First-principles data

Calculations on Al(Me-amd)Cl adsorbed on Al/Ru-terminated RuAl(110) (Me-amd: N,N'-dimethylacetamidinate) with r²SCAN+rVV10//rev-vdW-DF2 (remark: the same calculation in rev-vdW-DF2 missed its lab check; the slab's lower magnetic state isn't used) yield a formation energy w.r.t. Al(s) + CH4(g) + NH3(g) + HCl(g) + H2(g) of 0.46 eV.
Calculations on CHOH on PF3/Rh(111) at a precoverage of 3.0 PF3/nm² (slab cell with a surface area of 1.01 nm²) with r²SCAN+rVV10//rev-vdW-DF2 (remark: the same calculation in rev-vdW-DF2 missed its lab check on clean surfaces; an adsorbed state may be short-lived; the slab's lower magnetic state isn't used) yield a formation energy w.r.t. CH4(g) + H2O(g) + H2(g) of 1.20 eV and a change in adsorption energy relative to the clean surface (positive = weaker binding) of -0.08 eV.
With rev-vdW-DF2, we obtain for Ru(cyclo[CH2CHCHCHCHCH])(PhEt) adsorbed on Ru(10-11) (PhEt: ethylbenzene) (remark: this method missed its lab check; an adsorbate's ring lies on the surface, and has nearly left its metal) a formation energy (reference species: Ru(s), CH4(g), H2(g)) of 9.90 eV.
With HISS, we obtain for Si-site Al near the boundary between SiO2 and polar-face 4H-SiC (5.9 Å into the 4H-SiC from interface 1, the Si face, (0001), of 4H-SiC against SiO2, at a site bonded to 4 C, Fermi level at the VBM of 4H-SiC, against fcc Al and Si) (remark: one site in one model; a hybrid's energy for a metal is a doubtful reference; not checked against measurements) a ΔHf (q = 0) of 2.07 eV and a ΔHf (q = -1) of 2.84 eV.
Calculations on B adatom on the Ir(211) surface with an initial B areal density of 3.7 nm⁻² (slab cell with a surface area of 1.09 nm²) with optB88-vdW//rev-vdW-DF2 (remark: the same calculation in rev-vdW-DF2 missed its lab check on clean surfaces) yield a reaction energy of formation from gaseous BH3 and gaseous H2 of -0.94 eV and a change in adsorption energy relative to the clean surface (positive = weaker binding) of 1.04 eV.
With HISS, we obtain for interstitial Si near the interface of SiO2 on Si(001) (model 3) (2.3 Å into the amorphous SiO2 from interface 1, bonded to 2 O + 2 Si at charge +2, bonded to 3 Si at charge -2, Fermi level at the VBM of Si, against Si) (remark: one site in one model; includes a wider rearrangement of the stack; the defect moves or rebonds away from this site; not converged with the cell's size; not checked against measurements) a ΔHf (q = 0) of 0.10 eV.
With HSE06, we obtain for N_O near the SiO2/Al0.25Ga0.75N polar-face interfaces (1.2 Å into the amorphous SiO2 from interface 2, the N face, (000-1), of Al0.25Ga0.75N against SiO2, at a site bonded to 2 Si, Fermi level at the VBM of Al0.25Ga0.75N, against N2 molecules and O2 molecules) (remark: one site in one model; not checked against measurements) a ΔHf (q = 0) of 4.24 eV and a ΔHf (q = -1) of 6.07 eV.